formula & space group & case & theory & remark & result \\
\hline
Si in place of one Co atom 0.9 Å below the Co/Si-terminated CoSi(100) surface & - & Si relaxes off the site & rev-vdW-DF2 & this method missed its lab check on pure metals & solute segregation energy (zero at the corresponding site 4.3 Å deep, negative where this site is more stable) -1.68 eV \\
cubic SiC & F-43m, cubic & Al substituting for C at the (111) coherent twin boundary, twinned by rotation, not reflection, net charge -1 & HSE06 on r²SCAN geometries & not checked against measurements & dopant segregation energy at the site closest to the fault plane, taken from the side of the polar fault with the lower dopant energy, negative values meaning segregation is favored 0.095 eV; minimum segregation energy over sites near the planar fault, for the side of the polar fault on which the defect has the lower energy, negative if bound to the fault -0.004 eV \\
BN & F-43m & Y on B's site at the intrinsic stacking fault on (111), charge 0 & PBEsol on r²SCAN geometries & not checked against measurements & E$_{seg}$ at the site nearest the fault plane, negative for binding -0.918 eV \\
cubic GaSb & F-43m, cubic & tellurium on an antimony site at an antiphase domain boundary lying on (110), charge state +1 & PBEsol on rescaled r²SCAN geometries (VASP) & not checked against measurements & E$_{seg}$ at the site nearest the fault plane, negative for binding 0.207 eV; minimum segregation energy among sites near the fault, negative if attractive -0.022 eV \\
hexagonal Ru & P6$_3$/mmc, hexagonal & P substituting for Ru at the I1 intrinsic stacking fault on (0001) & PBEsol on r²SCAN geometries & not checked against measurements & E$_{seg}$ at the site nearest the fault plane, negative for binding -0.242 eV \\
O in place of one Ni atom 1.4 Å below the Al-terminated NiAl(100) surface & - & O relaxes off the site & BEEF-vdW on rescaled rev-vdW-DF2 geometries & the same calculation in rev-vdW-DF2 missed its lab check on pure metals & solute segregation energy (zero at the corresponding site 4.3 Å deep, negative where this site is more stable) -2.26 eV \\
Pt & Fm-3m & W on Pt's site at the coherent twin boundary on (111) & r2SCAN & not checked against measurements; the reference site may not be converged & E$_{seg}$ at the site nearest the fault plane, negative for binding -0.063 eV \\
Cu & Fm-3m & W on Cu's site at the intrinsic stacking fault on (111) & RPBE on r²SCAN geometries & not checked against measurements & E$_{seg}$ at the site nearest the fault plane, negative for binding 0.058 eV; minimum segregation energy among sites near the fault, negative if attractive -0.011 eV \\
Mo & Im-3m & Mo vacancy at the top of the slip by 1/2[11-1] on (112) & PBEsol on r²SCAN geometries & not checked against measurements; may be too low, as whole planes slid & E$_{seg}$ at the site nearest the fault plane, negative for binding -1.674 eV \\
one zinc atom incorporated on the silicon sublattice of ScSi at 2.1 Å below the scandium-terminated (010) face & - & axes c < a < b & r²SCAN+rVV10 on rescaled rev-vdW-DF2 geometries & the same calculation in rev-vdW-DF2 missed its lab check on pure metals; run without spin, though it may be magnetic; reference state: run without spin, though it may be magnetic & solute segregation energy (zero at the corresponding site 5.4 Å deep, negative where this site is more stable) -0.16 eV \\
Al3Sc & Pm-3m & Cr on Sc's site at the antiphase boundary on (111), with a shift of 1/2[1-10] & r2SCAN & not checked against measurements; the reference site may not be converged & E$_{seg}$ at the site nearest the fault plane, negative for binding -0.494 eV; change in fault energy per 1% of sites, estimated for a dilute random solid solution -5.0 mJ/m² \\
hexagonal GaN & P6$_3$mc, hexagonal & Te_N at the (0001) I2 stacking fault, charge state +1 & r2SCAN & not checked against measurements & dopant segregation energy at the site closest to the fault plane, taken from the side of the polar fault with the lower dopant energy, negative values meaning segregation is favored -0.034 eV; minimum segregation energy over sites near the planar fault, for the side of the polar fault on which the defect has the lower energy, negative if bound to the fault -0.048 eV \\
cubic C & Fd-3m, cubic & As substituting for C at an intrinsic stacking fault (ISF) on (111), charge state +1 & r²SCAN (VASP) & not checked against measurements & E$_{seg}$ at the site nearest the fault plane, negative for binding -0.452 eV \\
substitutional Al on the Ti site 1.3 Å below the Si-terminated C49-TiSi$_2$(021) surface & - & axes a < c < b, Al relaxes off the site & r²SCAN+rVV10 on rescaled rev-vdW-DF2 geometries & the same calculation in rev-vdW-DF2 missed its lab check on pure metals; the real surface would probably be partly covered by its own adatoms; reference state: metastable, as a structure with a displaced host atom lies lower & solute segregation energy (zero at the corresponding site 4.5 Å deep, negative where this site is more stable) -1.17 eV \\
Ge & Fd-3m & As on Ge's site at the extrinsic stacking fault on (111), charge +1 & PBEsol on rescaled r²SCAN geometries (VASP) & not checked against measurements & E$_{seg}$ at the site nearest the fault plane, negative for binding -0.010 eV; minimum segregation energy among sites near the fault, negative if attractive -0.033 eV \\
AlP & F-43m & Y on Al's site at the intrinsic stacking fault on (111), charge 0 & HSE06 on r²SCAN geometries (VASP) & not checked against measurements & E$_{seg}$ at the site nearest the fault plane, negative for binding -0.150 eV \\